First-principles data

## Bi2GaLa7N2 [I4/mmm, No. 139]
r2SCAN+rVV10 results
wavelength (dip in reflectance): 570 nm
reflectance (dip in reflectance): 33 %

## Zn2Pt2Sr [I4/mmm, No. 139]
r2SCAN results
mean Bader basin volume (Sr): 17.9 Å³
mean Bader basin volume (Pt): 26.1 Å³
mean Bader basin volume (Zn): 14.2 Å³

## PtSrSb2 [Cmcm, No. 63]
r2SCAN+rVV10 results
electrons per atom (filled shells, Pt 5d): 9.1
band centre from the Fermi level (filled shells, Pt 5d): -3.87 eV
electrons per atom (filled shells, Sb 5s): 1.7
band centre from the Fermi level (filled shells, Sb 5s): -9.76 eV
electrons per atom (filled shells, Sb 5p): 3.7
band centre from the Fermi level (filled shells, Sb 5p): -3.49 eV

## RaSb2F12 [C2, No. 5], 121Sb Mössbauer spectrum
r2SCAN+rVV10 results
isomer shift against InSb (Sb): 9.76 mm/s
quadrupole coupling (Sb): -0.96 mm/s
field gradient Vzz (Sb): 2.19 ×10²¹ V/m²
field gradient's asymmetry (Sb): 0.78

## ordered Hf0.5Zr1.5Co [Fmm2, No. 42]
r2SCAN results
mean Bader charge (Hf): 0.78 e
mean Bader charge (Zr): 0.94 e
mean Bader charge (Co): -1.80 e

## Cs2Cu3CrF12 [R-3m]
r2SCAN+U results
electrons per atom (filled shells, F 2p): 5.7
band centre from the valence band top (filled shells, F 2p): -2.99 eV

## RhPd3O6 [Cmmm, No. 65]
r2SCAN results
calculated band gap: 0.00 eV

## Ag2RuMg8 [C2/m, No. 12]
r2SCAN results
electrons per atom (filled shells, Ru 4d): 8.3
band centre from the Fermi level (filled shells, Ru 4d): -1.51 eV
electrons per atom (filled shells, Ag 4d): 9.9
band centre from the Fermi level (filled shells, Ag 4d): -5.46 eV